Crystal	Symmetry	System	Method	Remark	Result
palladium film strained to the in-plane lattice constant of bare, tungsten-terminated WC(0001)	-	1-ML overlayer	r2SCAN+rVV10	-	vacuum level relative to the Fermi level 4.15 eV; minimum interatomic distance between the first monolayer and substrate W 2.67 Å; atoms-in-molecules (AIM) charge per atom of the first layer -0.41 e; top-layer spin magnetic moment per atom (Hirshfeld, absolute value) 0.12 μB; first moment of the top layer's d-projected DOS relative to E_F -2.68 eV
SiC (4H polytype, (0001) surface, one OH bound to each top Si)	-	MoOCl4 adsorbed, 0.98 nm² of surface per supercell	transition-state theory on HSE06-D3(BJ)//r2SCAN+rVV10	not checked against measurements; an electron probably moves on adsorption; its electronic state is in doubt; on the hexagonally stacked one of this polytype's two terraces	Arrhenius activation energy of molecular desorption at 250 °C 0.52 eV; log10(k_des/s⁻¹) for molecular desorption at 150 °C 10.4; log10(k_des/s⁻¹) for molecular desorption at 250 °C 11.6; log10(k_des/s⁻¹) for molecular desorption at 350 °C 12.4; log10(k_des/s⁻¹) for molecular desorption at 450 °C 13.0
zinc blende AlP	F-43m	Sb_Al, q = +2	DFT-PBEsol	-	Sb–P interatomic distance (4 closest P neighbours) 2.51 Å; Sb–P stretching force constant for the 4 nearest P neighbors 7.0 eV/Å²
amorphous mixed oxide of indium, gallium and zinc in the atomic proportions 1:3:2	-	O atom (neighbours Ga at 1.90 Å (which has 5 O), Ga at 1.96 Å (5 O), Zn at 2.03 Å (4 O), Zn at 2.12 Å (5 O); 2.67 Å from the defect) at interstitial H (charge 0; as H on metal; nearest metals Zn at 1.6 Å, Ga at 2.5 Å, Zn at 2.8 Å, Ga at 3.0 Å and In at 3.2 Å)	DFT (r2SCAN)	a learned potential made the glass; the structure isn't a minimum in HSE06; this form is never the stable one in HSE06	¹⁷O isotropic hfcc -31.3 MHz; principal value of A(¹⁷O) with the smallest magnitude -14.8 MHz; principal ¹⁷O HFCC (middle in magnitude) -14.9 MHz; principal ¹⁷O HFCC (largest in magnitude) -64.2 MHz
the gas-phase ion-pair formation e⁻ + Co(CO)(NO)(CNMe) → Co(CO)(NO)⁺ + CNMe⁻ (as loosely held pieces) + e⁻	-	CNMe: methyl isocyanide	PBE0-D3(BJ)//ωB97X-D3(BJ)	not checked against measurements	thermochemical threshold at 0 K 9.41 eV
single C atom inserted into amorphous TiSi	-	mean over sampled cells, zero-point vibrations neglected	PBEsol on rescaled r2SCAN geometries	not checked against measurements; a learned potential made the glass	solution energy at the most stable site (per atom, from diamond) -0.70 eV
monoclinic HfO2	P21/c	P_Hf, q = +1	DFT (r2SCAN)	such values missed their lab check	initial-state O 1s BE shift vs. pristine bulk (one atom, 3.4 Å from defect center) 0.19 eV; initial-state O 1s ΔBE referenced to the defect-free host (1 atom, distance to defect center 3.5 Å, algebraic minimum over 2 nonequivalent sites at that distance) 0.10 eV; initial-state O 1s core-level binding energy shift relative to the pristine crystal for an atom 3.5 Å from the defect center (higher value of 2 inequivalent site types at that distance) 0.29 eV
epitaxial V strained to the in-plane lattice of Rh(110)	-	θ = 3 ML	r2SCAN+rVV10	the slab's magnetism may be an artefact	vacuum level relative to the Fermi level 3.98 eV; minimum interatomic distance between the first monolayer and substrate Rh 2.48 Å; atoms-in-molecules (AIM) charge per atom of the first layer 0.72 e; top-layer spin magnetic moment per atom (Hirshfeld, absolute value) 1.84 μB; first moment of the top layer's d-projected DOS relative to E_F 0.80 eV
gas-phase dissociation In(EtCp)Me2 → InMe2 + EtCp	-	-	r2SCAN-D4//ωB97X-D3(BJ)	not checked against measurements	D_0 2.37 eV
TeCl2⁺ formation from gas-phase TeCl3 (e⁻ + TeCl3 → TeCl2⁺ + Cl + 2e⁻)	-	-	B2GP-PLYP-D3(BJ)//ωB97X-D3(BJ)	not checked against measurements	thermochemical threshold at 0 K 10.33 eV
amorphous InGaZnO4 (a-InGaZnO4)	-	In atom (bonded to 5 O; 3.89 Å from the defect) at an O vacancy holding two H (charge +2; as one H on metal and a hydroxyl; the missing O was bonded to 1 Ga and 3 Zn; nearest metals Zn at 1.8 Å, Zn at 1.9 Å, Zn at 2.7 Å, Ga at 3.1 Å and In at 3.4 Å)	DFT (r2SCAN)	not checked against measurements; a learned potential made the glass; without the cell's charged background, about 0.2 eV higher per unit of positive charge; with the core hole its sign may differ	initial-state contribution to the In 1s binding energy shift from the average over In atoms in the defect-free film 0.31 eV; initial-state chemical shift of the In 1s XPS binding energy from the same atom's defect-free value 0.00 eV
a-Si3N4 with 4.3 NH2/nm² and 4.3 NH/nm²	-	tetrakis(dimethylamido)hafnium adsorbed on a full inhibitor layer of 1,2,4-triazole (bound by triazole + NH2* → C2H2N3* + NH3; 3.4 per nm²), in-plane cell area 1.16 nm², pressure of the gas 10 Pa	transition-state theory on ωB97M-V//r2SCAN+rVV10	not checked against measurements; one patch of a glass that a learned potential made; the slab has a lower form; with estimated vibrations	log10 of the fractional coverage of physisorbed or chemisorbed intact molecules in equilibrium with the gas at 250 °C, not counting reactions -7.7
clean Ru(0001)	-	reaction RuCp2 → C10H9Ru* + H* (by C-H scission; RuCp2 = bis(cyclopentadienyl)ruthenium) at a full inhibitor layer of 3-hexyne (bound by hexyne → C6H9* + ½ H2; 3.2 per nm²), in-plane cell area 1.57 nm², pressure of the gas 10 Pa	transition-state theory on rev-vdW-DF2//r2SCAN+rVV10	not checked against measurements; a higher saddle may lie on the way; the inhibitors move aside, over an unknown barrier; with estimated vibrations	Arrhenius E_a of the reaction from the adsorbed state at 250 °C 2.86 eV; log10 of the rate constant from the adsorbed state in s⁻¹ at 250 °C -15.5; log10 of the rate constant of the reverse reaction in s⁻¹ at 250 °C 6.0; decadic logarithm of the reaction probability per incident molecule at 250 °C -27.4
gas-phase abstraction Ru(dmpd)2 + H → Ru(CH3C(CH2)CHC(CH2)CH2)(dmpd) + H2	-	dmpd: 2,4-dimethylpentadienyl	ωB97X-D3(BJ)	-	net atomic charge of Ru in the first product by Hirshfeld partitioning 0.44 e; second-product H–H separation for the newly formed bond 0.76 Å; order of the new H–H bond in the second reaction product from Mayer analysis 1.00
monoclinic Ga2O3	-	H_O, 3-fold O site (2 tetrahedral Ga neighbors), q = +1, without phonon–carrier scattering, n_def = 1e20 cm⁻³, isotropic average	PBEsol (partly with r2SCAN force constants) + T-matrix and Boltzmann transport	the same calculation in r2SCAN missed its lab check on dopants that give free carriers; the defect's scattering is probably a little low	lattice thermal conductivity κ_L at 300 K including only the force-constant perturbation of the defect 15.2 W/m-K
As2Se3	C2/m	Mg_As, 4i Wyckoff site, 6 Se neighbours, mean distance 2.68 Å	DD-RSH-CAM	this method missed its lab check	highest thermodynamically stable charge state 0.00 e; lower end of the stable charge-state range -1 e
Sn-substituted Pbca HfO2 (antipolar orthorhombic), Sn/(all cations) = 25%	-	cell and ions relaxed to zero stress, single Hf24Sn8O64 SQS cell	DFT-PBEsol	not checked against measurements	energy relative to the polar o-phase (Pca2_1) -9.5 meV per formula unit
Al(CH3)F2(a) → AlF2(a) + CH3(a) at the Al-terminated Al3Ti(110) surface	-	-	rev-vdW-DF2	-	breaking Al-C bond distance at the TS 2.62 Å; TS imaginary mode frequency with a frozen slab (absolute value) 37 1/cm; net Bader charge of the adsorbate at the transition state -1.30 e; ZPE difference between transition state and initial state -0.01 eV
clean Cu(100)	-	reaction HfCl4 → HfCl3* + Cl*, 1.01 nm² of surface per supercell	r2SCAN+rVV10	this method missed its lab check on barriers	E_TS − E_IS, with the adsorbed state as initial state (IS) 0.35 eV; ΔE‡ relative to the separated reactants -1.36 eV
the gas-phase dissociative electron attachment e⁻ + MoCl(NMe2) → Mo(NMe2) + Cl⁻	-	-	PBE0-D3(BJ)//ωB97X-D3(BJ)	not checked against measurements	thermochemical threshold at 0 K 1.04 eV
an adlayer of atomic F on Al-terminated γ-TiAl(110)	-	1.37 nm² cell	rev-vdW-DF2	the surface itself rearranges; at best metastable in rev-vdW-DF2; lies above a mixture of thinner and denser layers in rev-vdW-DF2; may be far too high, as forms that rebuild the surface were set aside	Φ(θ = 21.2 nm⁻²) 4.98 eV; Bader net charge per adsorbed species (mean) at 21.2/nm² -0.90 e
gas-phase dissociative ionization e⁻ + HfMeCl → HfCl + CH3⁺ + 2 e⁻	-	-	CCSD(T)//ωB97X-D3(BJ)	not checked against measurements; spin-contaminated	thermochemical threshold at 0 K 12.80 eV
pair of neutral P and Zr atoms in vacuum	-	lowest electronic state located, positive if the negative end points away from Zr	scalar-relativistic r2SCAN	-	μ at 1.8 Å separation 3.22 D; μ at 2 Å separation 4.52 D
amorphous mixed oxide of indium, gallium and zinc in the atomic proportions 2:1:3	-	In atom (bonded to 5 O; to 6 O without the defect; 3.77 Å from the defect) at an O vacancy holding one H (charge -1; as H on metal; the missing O was bonded to 1 In and 2 Zn; nearest metals Zn at 1.9 Å, Zn at 2.2 Å, In at 2.4 Å, In at 2.8 Å and Zn at 3.1 Å)	HSE06 on r2SCAN geometries	such values missed their lab check, which had only other elements; a learned potential made the glass; it may ionize in a larger cell; metals trap two of the electrons, and in HSE06 such forms are almost never as stable as charge +1	nuclear quadrupole interaction constant C_Q(¹¹⁵In) -224 MHz
CH3I adsorbed on Mo(321)	-	-	r2SCAN+rVV10//rev-vdW-DF2	the same calculation in rev-vdW-DF2 missed its lab check on binding energies	harmonic-oscillator adsorption free energy at 10 Pa, 200 °C -0.35 eV; harmonic-oscillator adsorption free energy at 10 Pa, 300 °C -0.13 eV; harmonic-oscillator adsorption free energy at 10 Pa, 400 °C 0.09 eV
RuAl	Pm-3m	Re_Ru	PBEsol + defect scattering theory	not checked against measurements; spin-orbit coupling would change it; it's magnetic in only some functionals	residual resistivity increase per at.% of defects, dilute limit 2.55 μΩ cm per at.%
bare W(110) versus amorphous SiO2 with 4.1 OH per nm²	-	initial uptake of dichlorobis(cyclopentadienyl)hafnium after the inhibitor acetic acid (100 Pa; a layer with a one-molecule gap in each cell wherever it stays), precursor at 10 Pa	transition-state theory on optB88-vdW//r2SCAN+rVV10 (no better than guessing on published processes)	r2SCAN+rVV10 missed its lab check on sticking probabilities; first steps on ideal surfaces, not a film's selectivity; one patch of a glass that a learned potential made; the limits are for a further step that takes 1 s or no time; the reference surface relaxed to a lower form; the slab has a lower form; this approach missed its lab check on selectivity; uptake on SiO2 may be too high; uptake on W(110) is rough	lower bound on log10(r_uptake on W(110) / r_uptake on SiO2) at 150 °C -19.3; maximum log10 ratio of uptake rates, W(110) over SiO2, at 150 °C (upper bound) -18.2
amorphous In-Ga oxide (In:Ga = 3:1)	-	In atom (bonded to 5 O at 1.99 to 2.31 Å), defect-free, quenched sample 4	LAK on r2SCAN geometries	such values missed their lab check, which had only other elements; a learned potential made the glass	nuclear quadrupole interaction constant C_Q(¹¹⁵In) -421 MHz
rutile TiO2 with 2 Al for Ti and 1 O vacancy in 16 formula units	-	lowest arrangement found, stress-free, space group Cm, the ideal rutile cell's axes a ≤ b	DFT-PBEsol	not checked against measurements	cell parameter a 4.580 Å; unit cell parameter b 4.580 Å; unit-cell dimension c 2.933 Å; V/f.u. 30.76 Å^3; largest deviation of α, β or γ from 90° 1.1 °
hydrogen-passivated Si0.5Ge0.5(100)-(2×1) surface with a single H on every dimer atom	-	reaction Ge-H* + Ge2H6 → Ge-GeH2(GeH3)* + H2, in-plane cell area 1.22 nm², pressure of the gas 10 Pa	transition-state theory on optB88-vdW//r2SCAN+rVV10	r2SCAN+rVV10 missed its lab check on sticking probabilities; a lower path may exist; one random arrangement of the alloy	Arrhenius E_a of the reaction from the adsorbed state at 250 °C 1.73 eV; log10 of the rate constant from the adsorbed state in s⁻¹ at 250 °C -4.3; log10 of the rate constant of the reverse reaction in s⁻¹ at 250 °C -10.2; decadic logarithm of the reaction probability per incident molecule at 250 °C -16.7
polar orthorhombic (Pca21) Hf0.5Zr0.5O2 with Cr on 6.25% of the cation sites and compensating vacancies on 1.56% of the O sites	-	stress-free, one quasi-random Hf15Zr15Cr2O63 cell, uniform polarization reversal with the polar and spacer layers swapping roles	DFT-PBEsol	the same calculation in r2SCAN+rVV10 missed its lab check; another path to the same state is lower; real films switch at far lower fields	intrinsic coercive field for forward switching, from the steepest slope of the energy path 14.5 MV/cm; homogeneous-switching coercive field from the path's steepest slope, backward 9.3 MV/cm
wurtzite GaN containing 33.3 at.% gadolinium relative to total cations	-	(0001) film, +3% biaxial strain, one Ga32Gd16N48 SQS	DFT (LDA)	not checked against measurements	kt² 13.0 %